Computed values

P-3m1 CaMg2N2(10-11) on P42/mnm GeO2(100) was studied in r2SCAN+rVV10, where its work of separation equals 0.76 J/m², its shortest distance across equals 2.10 Å and its interface dipole equals -1.94 eV.
Within r2SCAN+rVV10, LaBr₃(101̄0) (P6₃/m)/AlP(111)A (F4̄3m) is found to have a work of separation of 0.48 J/m², a shortest distance across of 2.48 Å and an interface dipole of -0.41 eV.
Within r2SCAN+rVV10, ZnSe(100) (F4̄3m)/CuBr(100) (F4̄3m), coincidence cell 2 is found to have a work of separation of 1.38 J/m², a shortest distance across of 2.32 Å and an interface dipole of 0.13 eV.
Within r2SCAN+rVV10, ZrW₂(111) (Fd3̄m)/MgF₂(101) (P4₂/mnm) (remark: this method failed a lab check: work of separation) is found to have a work of separation of 1.09 J/m².
the interface between Ag(111) and Pt₂Si(100) was studied in r2SCAN+rVV10, where its work of separation equals 2.35 J/m², its work of adhesion (at most twice the metal's surface energy) equals 2.35 J/m², its contact angle equals 26 degrees and its spacing equals 2.31 Å.
Within r2SCAN+rVV10, I4/mcm Mo5Si3(100) on P63/mmc Hf(10-10) is found to have a work of separation of 4.64 J/m², a shortest distance across of 2.59 Å and a contact potential of 0.41 eV.
ZrN(100) (Fm3̄m)/MnO(100) (Fm3̄m) was studied in r2SCAN+rVV10 (remark: this method failed a lab check: work of separation), where its work of separation equals 2.57 J/m².
HfMo₂(100) (Fd3̄m)/Ru₅Si₃(010) (Pbam) was studied in r2SCAN+rVV10, where its work of separation equals 5.27 J/m², its shortest distance across equals 2.46 Å and its contact potential equals -0.95 eV.
ZnCl₂(010) (Pna2₁)/NaYS₂(101̄4) (R3̄m) was studied in r2SCAN+rVV10, where its work of separation equals 0.55 J/m², its shortest distance across equals 2.28 Å and its interface dipole equals 1.64 eV.
Within r2SCAN+rVV10, TmIn₃(111) (Pm3̄m)/InGaN₂(010) (Pmc2₁) [wurtzite (10-10)] (remark: this method failed a lab check: work of separation) is found to have a work of separation of 2.28 J/m².
Within r2SCAN+rVV10, ZrSiS(001) (P4/nmm)/W(100) (Im3̄m) is found to have a work of separation of 2.59 J/m², a shortest distance across of 2.33 Å and a contact potential of 0.45 eV.
SrRuO₃(010) (Pnma)/Pt(100) (Fm3̄m) was studied in r2SCAN+rVV10, where its work of separation equals 2.51 J/m², its shortest distance across equals 2.01 Å and its contact potential equals -1.03 eV.
P-4m2 Ga2AsP(100) [zincblende (110)] on P6322 CaTa4O11(11-20) was studied in r2SCAN+rVV10, where its work of separation equals 1.01 J/m² and its shortest distance across equals 1.91 Å.
Pnma LaScO3(001) on Imma MgB7(010) was studied in r2SCAN+rVV10, where its work of separation equals 2.28 J/m², its shortest distance across equals 1.44 Å and its interface dipole equals -0.41 eV.
Within r2SCAN+rVV10, CuAl(101̄) (C2/m)/TcP₃(100) (Pnma) (remark: this method failed a lab check: work of separation) is found to have a work of separation of 1.98 J/m².
Within r2SCAN+rVV10, CdS(112̄0) (P6₃mc)/LiZnN(100) (F4̄3m) is found to have a work of separation of 0.88 J/m², a shortest distance across of 2.17 Å and an interface dipole of 0.62 eV.
Nb(110) (Im3̄m)/RbNdS₂(101̄4) (R3̄m) was studied in r2SCAN+rVV10 (remark: this method failed a lab check: work of separation), where its work of separation equals 1.25 J/m².
Ac(111) (Fm3̄m)/Nb₃Se₄(101̄0) (P6₃/m) was studied in r2SCAN+rVV10, where its work of separation equals 1.82 J/m², its shortest distance across equals 2.97 Å and its contact potential equals -1.84 eV.
Within r2SCAN+rVV10, I4/m Nb4N5(100) on P42/mnm GeO2(100) (remark: this method failed a lab check: work of separation) is found to have a work of separation of 1.77 J/m².
Ba₃As₁₄(010) (P2₁/c)/CdBr₂(0001) (P6₃mc) [4H polytype] was studied in r2SCAN+rVV10, where its work of separation equals 0.05 J/m², its shortest distance across equals 3.32 Å and its interface dipole equals 0.76 eV.
Within r2SCAN+rVV10, MgF₂(100) (P4₂/mnm)/GeSe(100) (Pnma) is found to have a work of separation of 0.21 J/m², a shortest distance across of 2.94 Å and an interface dipole of 0.04 eV.
Pm-3m HoHg(100) on P63mc CdSe(11-20) was studied in r2SCAN+rVV10 (remark: this method failed a lab check: work of separation), where its work of separation equals 2.19 J/m².
Within r2SCAN+rVV10, AlN(112̄0) (P6₃mc)/ZrO₂(100) (P4₂/nmc) is found to have a work of separation of 1.85 J/m², a shortest distance across of 1.79 Å and an interface dipole of 1.39 eV.
CoSn(0001) (P6/mmm)/Nb₃Si₂(110) (P4/mbm) was studied in r2SCAN+rVV10, where its work of separation equals 4.58 J/m², its shortest distance across equals 2.14 Å and its contact potential equals 0.13 eV.